Q: What does GFN1-xTB (tight binding) give for ordered AlP₀.₅As₀.₅ in P-4m2 (constrained to the Ga₂PAs lattice)?
A: The G_VRH is 29.84 GPa, the Hill-averaged Young's modulus is 73.57 GPa, the elastic modulus C11 is 91.12 GPa, the elastic modulus C12 is 15.61 GPa, the elastic modulus C13 is 31.19 GPa and the elastic modulus C33 is 74.56 GPa.

Task: estimate the SevenNet-l3i5 (machine-learned potential) result for ordered ZnS₀.₇₅Se₀.₂₅ in P3m1.
Answer: G_VRH 26.83 GPa, Hill-averaged Young's modulus 70.77 GPa, elastic modulus C11 103.1 GPa, elastic modulus C12 51.25 GPa, elastic modulus C13 39.54 GPa and elastic modulus C33 118.9 GPa

Q: What does MACE-MPA-0 (machine-learned potential) give for Ba2 O6 Ru1 Ta1 in P4/mmm?
A: The G_VRH is 71.40 GPa, the Hill-averaged Young's modulus is 185.9 GPa, the elastic modulus C11 is 269.4 GPa, the elastic modulus C12 is 107.8 GPa, the elastic modulus C13 is 116.1 GPa and the elastic modulus C33 is 198.7 GPa.

Q: What does PET-MAD-S 1.6 (machine-learned potential) give for B2 N1 P1 in Ima2?
A: The G_VRH is 154.6 GPa, the Hill-averaged Young's modulus is 377.4 GPa, the highest Gamma-point phonon wavenumber of the calculated cell is 1021 1/cm and the relative energy E_rel (reference: R3m ordering) is -9.726 meV atom⁻¹.

Task: estimate the PBEsol result for N4 Sn3 in I-43d.
Answer: G_VRH 39.49 GPa, Hill-averaged Young's modulus 101.0 GPa, elastic modulus C11 97.01 GPa, elastic modulus C12 65.70 GPa and elastic modulus C44 72.03 GPa
As measured, N4 Sn3 (γ, spinel, Fd-3m) has a shear modulus of 64 GPa (nanoindentation).

Q: What does PET-OMAD-S (machine-learned potential) give for Ge5 Sn2 Te7 in C2/m?
A: The G_VRH is 27.74 GPa and the Hill-averaged Young's modulus is 69.48 GPa.

Q: What does MACE-MPA-0 (machine-learned potential) give for Sc5InN6 in P2/m?
A: The G_VRH is 139.2 GPa, the Hill-averaged Young's modulus is 334.8 GPa, the Poisson's ratio (Voigt–Reuss–Hill average) is 0.203, the polycrystalline P-wave velocity is 8.629 km s⁻¹, the isotropic aggregate VS is 5.269 km s⁻¹ and the Debye temperature from elastic constants is 763.3 K.

Q: What does SevenNet-l3i5 (machine-learned potential) give for Ir2 Nb1 O8 Ru1 in Cmm2?
A: The G_VRH is 70.64 GPa and the Hill-averaged Young's modulus is 191.9 GPa.